First-principles data

tetragonal CaMgRh<sub>2</sub>N<sub>2</sub> [P4/mmm] by r2SCAN+D3(BJ)-ATM (remark: doubtful: the cell and its end members may not have kept one structure) → excess enthalpy over a mechanical mixture of P4/mmm CaRhN and P4/mmm MgRhN 92.67 meV per atom